First-principles data

We ran vdW-DF3-opt2 on Bi₂OS₂ (No. 129) and found that its calculated density is 7.55 g/cm3 and its decomposition energy (negative if stable) is -6 meV/atom.
When NiAl₃Ge₃ (No. 164) is calculated with r2SCAN, the average volume per atom is 18.5 Å³/atom.
When ReCoB (Pnma) is calculated with r2SCAN, the bulk modulus K is 374 GPa.
When Ba4Ca3MgSi4 (Pm) is calculated with r2SCAN, the calculated density is 3.51 g/cm3, the decomposition energy (negative if stable) is 21 meV/atom and the cohesive energy (E_coh) is 3.40 eV/atom.
When As₂O₅ (No. 15) is calculated with r2SCAN+rVV10, the net magnetic moment μ is 0.00 Bohr magnetons per atom.
We ran r2SCAN on Nb₂WO₈ (No. 8) and found that its net magnetic moment μ is 0.00 Bohr magnetons per atom.
When BeWN₂ (No. 156) is calculated with r2SCAN, the calculated density is 10.21 g/cm3, the cohesive energy (E_coh) is 5.94 eV/atom and the DOS(E_F) is 0.401 per eV per atom.
When Sb4Po4SeS (P2/m) is calculated with r2SCAN+D4, the computed bandgap energy is 0.00 eV.
We ran r2SCAN on LiMgPdSn-type TiFeCoSn and found that its bulk modulus K is 152 GPa.
When LiNbMnAl (No. 216) is calculated with r2SCAN, the largest site-resolved magnetic moment is 3.02 μ_B, the net magnetization is 0.40 T, the unsigned degree of spin polarisation at E_F is 100 % and the energy of the lowest non-ferromagnetic order relative to the ferromagnetic state is 195 meV per magnetic atom.
When Co₂OBr₂ (No. 70) is calculated with HSE06, the computed bandgap energy is 3.33 eV.
When AlVO4-type AlPO₄ is calculated with DD-RSH-CAM, the computed bandgap difference (lowest direct − fundamental, DD-RSH-CAM) is 0.17 eV.
When SiTeO₅ (No. 15) is calculated with r2SCAN+rVV10, the calculated density is 4.55 g/cm3, the decomposition energy (negative if stable) is 36 meV/atom and the cohesive energy (E_coh) is 4.93 eV/atom.
We ran r2SCAN on the (111) facet of Mn₃Pd (No. 71) and found that its specific surface energy is 1.53 J m⁻².
When Mg₂ScNbO₆ (No. 146) is calculated with r2SCAN, the modulus of rigidity (G) is 89 GPa and the Young's modulus is 228 GPa.
We ran r2SCAN on the (111) facet of CoNiB (No. 69) and found that its specific surface energy is 2.67 J m⁻².
We ran HSE06+D3 on NiScAlS4 (Pnma) and found that its computed bandgap energy is 2.36 eV.
When MgTiNb₂ (No. 11) is calculated with r2SCAN (remark: the magnetic order is undecided), the net magnetic moment μ is 0.05 Bohr magnetons per atom.
When Cu6ZnSn (P-1) is calculated with r2SCAN, the calculated density is 8.24 g/cm3, the decomposition energy (negative if stable) is 24 meV/atom, the cohesive energy (E_coh) is 3.53 eV/atom and the DOS(E_F) is 0.29 per eV per atom.
We ran r2SCAN on Co₈Sn (No. 139) and found that its bulk modulus K is 181 GPa.
We ran r2SCAN on RhPtZn₂ (No. 225) and found that its energy change ΔE_rxn on separating out solid Zn is 1.05 eV per Zn atom and its mass fraction released as Zn in the first step is 15.2 %.
When Ru2O3 (R-3c) is calculated with r2SCAN, the net magnetic moment μ is 0.00 Bohr magnetons per atom.
We ran r2SCAN+rVV10 on LaAl₃Te₆ (No. 2) and found that its average volume per atom is 33.1 Å³/atom.
We ran r2SCAN on NiPd4 (P-3m1) and found that its calculated density is 11.25 g/cm3, its decomposition energy (negative if stable) is 15 meV/atom, its cohesive energy (E_coh) is 4.21 eV/atom and its DOS(E_F) is 0.82 per eV per atom.